interstitial O in amorphous In-Zn oxide (In:Zn = 5:1), at a site where it rests at charge 0 as a peroxide ion, with O bonded to In at 2.24 Å, In at 2.26 Å, In at 2.48 Å, and O bonded to Zn at 1.99 Å, In at 2.16 Å, In at 2.47 Å, Fermi level at the conduction band minimum, against ½O2; DD-PBE0 (remark: a learned potential made the glass; not checked against measurements, and a related check on crystals missed; a single hole may be bound too weakly; one site in one model; a lower form of another sort isn't counted); charged-state formation energy (q = -1) 0.38 eV
C2 adsorbed on Al/Sc-terminated Al3Sc(111) precovered with 13.8 Al per nm², 1.16 nm² cell; r²SCAN+rVV10//rev-vdW-DF2 (remark: the same calculation in rev-vdW-DF2 missed its lab check on clean surfaces); formation energy referenced to gas-phase CH4 and H2 3.98 eV
cyclo[C(CH2CH)CH(O)CHCHCHCH] adsorbed on Ru(10-11); r²SCAN+rVV10//rev-vdW-DF2 (remark: the same calculation in rev-vdW-DF2 missed its lab check); formation energy w.r.t. CH4(g) + H2O(g) + H2(g) 6.59 eV
HCO adspecies on the Al termination of RuAl(100); optB88-vdW//rev-vdW-DF2 (remark: the same calculation in rev-vdW-DF2 missed its lab check); formation energy w.r.t. CH4(g) + H2O(g) + H2(g) 1.01 eV
CH3CHCHC adsorbed on Si-terminated NbSi2(10-12); optB88-vdW//rev-vdW-DF2 (remark: the same calculation in rev-vdW-DF2 missed its lab check); formation energy referenced to gas-phase CH4 and H2 3.04 eV
CH3CHC/ScSi(010) (Sc/Si-terminated, axis convention c < a < b); optB88-vdW//rev-vdW-DF2 (remark: the same calculation in rev-vdW-DF2 missed its lab check); formation energy referenced to gas-phase CH4 and H2 2.79 eV
F interstitial in amorphous In-Ga-Zn-O (In:Ga:Zn = 1:2:1), fluoride site at q = -1, bond lengths F–Zn 1.98 and 2.10 Å, F–Ga 1.99 Å, E_F at the CBM, referenced to ½F2; HISS (remark: a learned potential made the glass; not checked against measurements; one site in one model); charged-state formation energy (q = -1) -3.94 eV
vacant O site near the boundary between non-crystalline HfO2 and non-crystalline InGa3Zn2O8, at a depth of 5.0 Å in amorphous InGa3Zn2O8 from interface 1, with 2 Ga and 1 Zn nearest neighbors, E_F = E_VBM of a-InGa3Zn2O8, relative to molecular O2; HISS (remark: one site in one model; not checked against measurements); ΔH_f (q = +1) 0.84 eV; ΔH_f (q = 0) 4.12 eV
SiBr2CH3 adsorbate on (021)-oriented C49 TiSi2 terminated by its Si plane (lattice constants a < c < b); RPBE//rev-vdW-DF2 (remark: the same calculation in rev-vdW-DF2 missed its lab check); formation energy relative to CH4(g), SiH4(g), HBr(g) and H2(g) -1.18 eV
one excess H2O in molecular or dissociated (2 OH) form in a-InGaZnO (In/Ga/Zn = 1/3/6), at a site beside a void where it rests at charge 0 as two hydroxyls, with O bonded to Ga at 1.86 Å, Ga at 1.90 Å, and O bonded to Zn at 1.97 Å, Zn at 2.04 Å, Zn at 2.07 Å, Fermi level at the conduction band minimum, against water vapour; HSE06 (relaxed in HSE06) (remark: a learned potential made the glass; not checked against measurements, and a related check on crystals missed; without dispersion; one site in one model); charged-state formation energy (q = 0) -1.54 eV
CH2CC adsorbed on Si-terminated PtSi(011) (axes b < a < c); r²SCAN+rVV10//rev-vdW-DF2 (remark: the same calculation in rev-vdW-DF2 missed its lab check); formation energy referenced to gas-phase CH4 and H2 4.33 eV
SiClN(CH3)2/Ti5Si3(0001) with mixed Si/Ti termination; optB88-vdW//rev-vdW-DF2 (remark: the same calculation in rev-vdW-DF2 missed its lab check; the program warned about an electronic state; some starts fell apart, so it may be short-lived); formation energy relative to CH4(g), NH3(g), SiH4(g), HCl(g) and H2(g) -1.89 eV
Cl_i in a-Ga-Zn-O (Ga:Zn = 1:5), site where it sits as a chloride ion in charge state -1, Cl bonded to two Zn atoms at 2.29 and 2.41 Å, E_F at the CBM, relative to ½Cl2; HSE06 (remark: a learned potential made the glass; not checked against measurements; one site in one model); charged-state formation energy (q = -1) -1.85 eV
Rh(CH3C(O)CHC(CH2)O)(acac)2 adsorbed on Rh(111) precovered with 15.9 Si per nm², 1.57 nm² cell, acac: acetylacetonate; RPBE//rev-vdW-DF2 (remark: the same calculation in rev-vdW-DF2 missed its lab check on clean surfaces); ΔE_f [Rh(s), CH4(g), H2O(g), H2(g) reference] 21.33 eV
Me-amd adsorbed on Al/Co-terminated CoAl(110), Me-amd: N,N'-dimethylacetamidinate; RPBE//rev-vdW-DF2 (remark: the same calculation in rev-vdW-DF2 missed its lab check); formation energy w.r.t. CH4(g) + NH3(g) + H2(g) 4.90 eV
F on O's site in amorphous In-Ga oxide (In:Ga = 3:1), at an O site originally bonded to Ga at 1.95 Å, In at 2.14 Å, In at 2.26 Å, In at 2.45 Å, Fermi level at the conduction band minimum, against ½F2 and ½O2; r²SCAN (remark: a learned potential made the glass; not checked against measurements; one site in one model; in a larger cell the conduction band may take its electrons; includes a lasting rearrangement of the glass); charged-state formation energy (q = -1) 2.34 eV
Si vacancy near the SiO2/4H-SiC interface, with SiO2 on both polar faces, 0.7 Å into the 4H-SiC from interface 1, the Si face, (0001), of 4H-SiC against SiO2, at a site bonded to 3 C + 1 O, Fermi level at the VBM of 4H-SiC, against Si; HSE06 (remark: one site in one model; the defect moves or rebonds away from this site; includes a wider rearrangement of the stack; not checked against measurements); ΔH_f (q = +2) 3.73 eV; ΔH_f (q = +1) 4.91 eV; ΔH_f (q = 0) 7.13 eV
CH2CCCHCHCHCC/IrAl(110) with mixed Al/Ir termination; RPBE//rev-vdW-DF2 (remark: the same calculation in rev-vdW-DF2 missed its lab check); formation energy referenced to gas-phase CH4 and H2 12.38 eV
interstitial H near the interface of h-BN on monolayer MoS2, 3.6 Å into the h-BN from interface 2, bonded to 1 N at charge +1, bonded to 2 B at charge -1, Fermi level at the VBM of monolayer MoS2, against H2 molecules; r²SCAN+rVV10 (remark: one site in one model; not converged with the cell's size; not checked against measurements); ΔH_f (q = 0) 2.53 eV; ΔH_f (q = -1) 4.10 eV
Al(N(CH3)2)3Br(ads) on Al3Ta(110) (Al termination); optB88-vdW//rev-vdW-DF2 (remark: the same calculation in rev-vdW-DF2 missed its lab check); formation energy with Al(s), HBr(g), CH4(g), NH3(g) and H2(g) as reference species 0.20 eV
Co(tmeda)(C2H5)Cl adsorbed on Co(0001), tmeda: tetramethylethylenediamine; rev-vdW-DF2 (remark: this method missed its lab check; some starts fell apart, so it may be short-lived); formation energy with Co(s), CH4(g), NH3(g), HCl(g) and H2(g) as reference species 5.34 eV
holes self-trapped as a peroxide in the +2 charge state in amorphous indium zinc oxide (In:Zn atomic ratio 1:2), mean across valence-band-edge sites, ε_F at the CBM, defect-free film as reference; r²SCAN (remark: a learned potential made the glass; not checked against measurements, and a related check on crystals missed); charged-state formation energy (q = +2) 2.37 eV
(CH3)3CN adsorbed on Mo/Si-terminated tetragonal MoSi2(110); optB88-vdW//rev-vdW-DF2 (remark: the same calculation in rev-vdW-DF2 missed its lab check); formation energy w.r.t. CH4(g) + NH3(g) + H2(g) 1.13 eV
CHCHCHC surface species on an WSi2(112) slab (tetragonal, Si-terminated); rev-vdW-DF2 (remark: this method missed its lab check); formation energy referenced to gas-phase CH4 and H2 4.29 eV